Sc3VHf3N8 (R-3m); MVS; density of states within about 0.4 eV of the Fermi energy: 0.343 states/eV per atom
dysprosium nickel antimonide (DyNiSb) (P42/mmc); DFT (r2SCAN); density of states within about 0.4 eV of the Fermi energy: 0.975 states/eV per atom; spin polarization near the Fermi level: -47.07 %; largest atomic spin magnetic moment: 4.759 μ_B
Ti4CoNi8Al3 (P4/mmm), at 8 GPa; DFT (PBEsol); density of states within about 0.4 eV of the Fermi energy: 0.982 states/eV per atom; spin polarization near the Fermi level: -15.84 %; largest atomic spin magnetic moment: 1.699 μ_B
MnIrPt6 (I4/mmm), +2.4% biaxial strain in the (001) plane; DFT-LDA; density of states within about 0.4 eV of the Fermi energy: 1.121 states/eV per atom; largest atomic spin magnetic moment: 3.770 μ_B
barium ruthenium iron sulfide (Ba3RuFe2S9) (P-3m1); hybrid DFT (HSE06); density of states within about 0.4 eV of the Fermi energy: 0.298 states/eV per atom; spin polarization near the Fermi level: -44.35 %; largest atomic spin magnetic moment: 3.937 μ_B
HfWSi2C4 (P3m1), P3m1 order with 40% unlike pairs; hybrid DFT (HSE06); density of states within about 0.4 eV of the Fermi energy: 0.231 states/eV per atom
CoNiCu3 (Fmm2), Fmm2 order; DFT (PBEsol); density of states within about 0.4 eV of the Fermi energy: 0.707 states/eV per atom; spin polarization near the Fermi level: -48.51 %; largest atomic spin magnetic moment: 1.625 μ_B; E − E(I4mm ordering): 1.414 meV atom⁻¹
copper hafnium tantalum arsenide (Cu6Hf2TaAs6) (P-31m); SOGGA11; density of states within about 0.4 eV of the Fermi energy: 0.349 states/eV per atom
hafnium aluminum niobium nitride (HfAlNbN3) (P-3m1), P-3m1 ordered phase, 33% dissimilar pairs; DFT (PBEsol); density of states within about 0.4 eV of the Fermi energy: 0.254 states/eV per atom; E − E(P3m1 ordering): 16.27 meV atom⁻¹
Pd-Ni-Pt compound Pd8Ni3Pt (P1), under uniaxial strain of +1.6% in the [100] direction; hybrid DFT (HSE06); density of states within about 0.4 eV of the Fermi energy: 0.393 states/eV per atom; spin polarization near the Fermi level: -35.43 %; largest atomic spin magnetic moment: 1.471 μ_B
Fe6Co2MnNi (I4mm), I4mm order with 71% unlike pairs; DFT (PBEsol); density of states within about 0.4 eV of the Fermi energy: 1.083 states/eV per atom; spin polarization near the Fermi level: -18.22 %; largest atomic spin magnetic moment: 2.720 μ_B; relative energy vs. the P4mm ordering with 0% heteroatomic pairs: 4.718 meV atom⁻¹
HfTaNbWSi2 (Ama2); r²SCAN+rVV10; density of states within about 0.4 eV of the Fermi energy: 0.587 states/eV per atom
hafnium molybdenum silicide (Hf4MoSi3) (I4/mcm); WC; density of states within about 0.4 eV of the Fermi energy: 0.554 states/eV per atom
Sc-Cu-Ni-In compound ScCu2Ni2In (P-4m2); DFT (PBEsol); density of states within about 0.4 eV of the Fermi energy: 0.659 states/eV per atom
lanthanum scandium niobium silicide (LaScNb2Si2) (Ima2), fixed LuScNb2Si2 cell; DFT (r2SCAN); density of states within about 0.4 eV of the Fermi energy: 0.683 states/eV per atom
BaAlAsPO8 (P3m1), +5.4% shear strain between [1-100] and [0001]; AM05; density of states within about 0.4 eV of the Fermi energy: 0.515 states/eV per atom
Sr-Ca-Pt-Pd compound SrCa3Pt2Pd (R-3m), R-3m ordered phase, 25% dissimilar pairs; HISS; density of states within about 0.4 eV of the Fermi energy: 0.271 states/eV per atom
Co-Ni-Pt-Cu compound Co2Ni3Pt5Cu6 (P1), P1 ordered phase, 62% dissimilar pairs; DFT (PBEsol); density of states within about 0.4 eV of the Fermi energy: 0.994 states/eV per atom; spin polarization near the Fermi level: -38.04 %; largest atomic spin magnetic moment: 1.758 μ_B; relative energy vs. the P1 ordering with 59% heteroatomic pairs: 2.501 meV atom⁻¹
nickel silver indium antimonide (Ni3Ag6InSb) (Cm), under uniaxial strain of -1% in the [010] direction; DFT (PBEsol); density of states within about 0.4 eV of the Fermi energy: 0.516 states/eV per atom; total energy per atom referenced to zero strain: 0.065 meV atom⁻¹; stress along the uniaxial loading direction (positive for tension): -0.315 GPa
Al4In2N3Sb3 (Cm), fixed In2Al4N3As3 cell; DFT (PBEsol); density of states within about 0.4 eV of the Fermi energy: 0.223 states/eV per atom
cobalt palladium iridium germanide (CoPd2IrGe8) (C2), pressurized to 6 GPa; DFT (r2SCAN); density of states within about 0.4 eV of the Fermi energy: 0.272 states/eV per atom
FeNi2Se4 (C2/m), spins up-up-down; DFT (r2SCAN); density of states within about 0.4 eV of the Fermi energy: 0.531 states/eV per atom; spin polarization near the Fermi level: 32.99 %; largest atomic spin magnetic moment: 3.231 μ_B
yttrium zirconium bismuth antimonide (Y2Zr2BiSb) (I4mm); DFT (r2SCAN); density of states within about 0.4 eV of the Fermi energy: 0.900 states/eV per atom; E − E(Cmcm ordering): -2.524 meV atom⁻¹
magnesium cadmium zinc oxide (Mg2Cd5ZnO8) (P4mm); DFT-LDA; density of states within about 0.4 eV of the Fermi energy: 0.196 states/eV per atom